Calculated properties

1. rhombohedral Li₅PCl₂ (R3̄m, #166): DFT-r2SCAN shear modulus 17.4 GPa, Young's modulus (Y) 42 GPa
2. orthorhombic intermetallic YbAu (Pnma, #62): DFT-r2SCAN shear modulus 26 GPa, Young's modulus (Y) 69 GPa
3. monoclinic Bi₇O₅F₁₁ (C2, #5): r2SCAN+rVV10 shear modulus 33 GPa, Young's modulus (Y) 85 GPa
4. EuCo2Ge2 (I4/mmm): DFT-r2SCAN shear modulus 69.4 GPa, Young's modulus (Y) 169 GPa
5. trigonal HgTlSi₅As₃ (P3m1, #156): r2SCAN+rVV10 shear modulus 17 GPa, Young's modulus (Y) 43 GPa
6. RhPdCd2 (Fm-3m): DFT-r2SCAN shear modulus 55 GPa, Young's modulus (Y) 145 GPa
7. chalcopyrite-type LiPN₂: DFT-PBE shear modulus 99.2 GPa, Young's modulus (Y) 239 GPa
8. CuAu-ordered copper aluminum diselenide: DFT-r2SCAN shear modulus 31 GPa, Young's modulus (Y) 81 GPa